DFT results

| Formula | Symmetry | Theory | Result |
|---|---|---|---|
| tetragonal Ru4Ga3Sn | P4/mmm | r²SCAN | ρλ figure of merit along the worst transport axis 8.88 ×10⁻¹⁶ Ω m² |
| KIn2NpI6 | R3 | r2SCAN+rVV10 | shortest Np–I distance 3.10 Å; shortest K–I distance 3.41 Å; shortest In–I distance 3.42 Å |
| Cs4Cd3F10 | I4/mmm | r²SCAN | ΔE(VB1–VB2) 0.00 eV |
| Ti3CPN | P-3m1 | r²SCAN | average QTAIM atomic volume of Ti 8.4 Å3; average QTAIM atomic volume of C 13.0 Å3; average QTAIM atomic volume of P 18.9 Å3; average QTAIM atomic volume of N 11.8 Å3 |
| tetragonal Sr4AlBi4 | P42/nmc | r2SCAN+rVV10 | lightness in the CIE L*a*b* color space 64; a* -1; CIE 1976 b* coordinate -5; C* value in CIELAB color space 5 |
| monoclinic Tl2SrFeCl6 | P21/c | r2SCAN+U+rVV10 | VBM-referenced center of mass of the occupied Cl 3p partial DOS -2.42 eV |
| NaTl3VCl6 | R-3m | r2SCAN+U+rVV10 shifted to the HSE06 gap | no(589 nm) 1.97; refractive index nc at 589 nm 1.89 |
| pyrochlore Eu2Ir2O7 | - | r²SCAN | DOS at EF with SOC 1.09 per eV per atom |
| orthorhombic Ni4IrZn3 | Pmma | r²SCAN | average QTAIM charge of Ni -0.07 e; average QTAIM charge of Ir -0.70 e; average QTAIM charge of Zn 0.32 e |
| monoclinic V2(PO4)3 | P21/c | r2SCAN+U shifted to the HSE06 gap | static index of refraction (electronic only) 2.14; ε∞ 4.56; n(589 nm) 2.54; long-wavelength Δn 0.042; birefringence Δn at 589 nm 0.200; absorption threshold for vertical transitions at α = 1 μm⁻¹ 2.04 eV |
| monoclinic Na2LiTiF6 | P21/c | r2SCAN+U | saturation magnetic polarisation Js 0.10 T |
| tetragonal Hf2ZrIn | P4/mmm | r²SCAN | heat of formation -0.22 eV/atom |